## bixbyite In2O3 (Ia-3), Ga on In's site next to Mo on In's site, charge +2, spin 1/2, on the In site with 6 O at a mean 2.19 Å and the In site with 6 O at a mean 2.19 Å, about C1 symmetry, nucleus: In with 6 O at 2.11 to 2.30 Å, 3.37 Å from the atom with the most spin
HSE06 results
quadrupole coupling eQVzz/h of ¹¹⁵In: 173 MHz
field-gradient asymmetry η: 0.64
net spin on the atom (in its Voronoi cell): 0.010 electrons
net s spin on the atom (in its PAW sphere): 0.007 electrons
net p spin on the atom (in its PAW sphere): 0.004 electrons
net d spin on the atom (in its PAW sphere): 0.001 electrons